Simulation summary

Formula  Symmetry  Theory  Result
BaCu<sub>3</sub>S<sub>3</sub>  No. 223  HSE06 with spin-orbit coupling  narrowing of HSE06's band gap by spin-orbit coupling 0.00 eV
Hg<sub>3</sub>Bi<sub>4</sub>Sb<sub>2</sub>  No. 2  HSE06 with spin-orbit coupling  narrowing of HSE06's band gap by spin-orbit coupling 0.00 eV
BaAg6As2  P4/mmm  HSE06 with spin-orbit coupling  narrowing of HSE06's band gap by spin-orbit coupling 0.00 eV
ZrGeSb  P4/nmm  HSE06 with spin-orbit coupling  narrowing of HSE06's band gap by spin-orbit coupling 0.00 eV
LaIn<sub>2</sub>Bi<sub>2</sub>  No. 63  HSE06 with spin-orbit coupling  narrowing of HSE06's band gap by spin-orbit coupling 0.00 eV
CaInSb  No. 129  HSE06 with spin-orbit coupling  narrowing of HSE06's band gap by spin-orbit coupling 0.00 eV; band gap by HSE06 without spin-orbit coupling 0.00 eV
MgPd3P2  C2/m  HSE06 with spin-orbit coupling  narrowing of HSE06's band gap by spin-orbit coupling 0.00 eV